| Formula | Space group | Case | Theory | Remark | Substitution energy E_sub [eV] |
|---|---|---|---|---|---|
| CHf3N2Nb | I4mm | tungsten-for-hafnium substitution (4-fold site), 1 out of 15 | TM | doubtful: it includes the strain energy of another functional's geometry | 1.74 |
| Y2FePt3Si4 | C222 | Ga substituting for Si (site 1 of 3), 1 in 12 | hybrid DFT (HSE06) | - | 0.10 |
| TeO2 | C2/c | Se substituting for Te, 1 in 8 | DFT (r2SCAN) | doubtful: it includes the strain energy of another functional's geometry | 1.35 |
| CsNaO3Ti | Cmcm | hydrogen-for-oxygen substitution (6-fold site), 1 out of 18 | MACE-MPA-0 (machine-learned potential) | - | 4.59 |
| Mg2Pd3Si | R-3m | bismuth-for-silicon substitution, 1 out of 4 | DFT (PBEsol) | - | 1.82 |
| SrCaMnSe3 | Cmcm | Fe substituting for Mn, 1 in 6 | DFT (PBEsol) | not the ground state | 0.80 |
| ordered Ga0.75Al0.25P | I-42m | tin-for-phosphorus substitution, 1 out of 16 | DFT (r2SCAN) | - | 2.53 |
| Co2Hf5Pt | Fmmm | silver-for-platinum substitution, 1 out of 4 | MACE-MPA-0 (machine-learned potential) | doubtful | 2.36 |